Compound & Space group & Case & Theory & Result \\
\hline
ordered SiSbTe0.5Se2.5 & P1 & under 1 GPa pressure & M06-SX & calculated smallest direct gap 1.164 eV \\
Rb2AsBr5 & I4mm & - & BLYP & bulk modulus 7 GPa \\
Al3N2As & P3m1 & - & PBEsol & volume 13.6 Å³ per atom \\
SnAl2Se & I-42d & - & PET-OMat-S (machine-learned potential) & elastic constant C44 28.93 GPa; highest zone-centre vibration of the computed cell 328.0 cm⁻¹; Poisson's ratio (Hill average) 0.273; longitudinal speed of sound in a polycrystal 4.509 km/s; transverse speed of sound in a polycrystal 2.521 km/s; elastic Debye temperature 276.1 K \\